Formula; Space group; System; Method; Result
C₆H₃I₃; P2₁2₁2₁; P = 6 GPa; DSH; calculated min. direct gap 3.950 eV
ZrMo2O8; P-3m1; +2% uniaxial strain along [1-100]; MACE-MPA-0+D3(BJ) (machine-learned potential); "energy relative to the unstrained structure 1.349 meV per atom; uniaxial stress (tension positive) 1.376 GPa"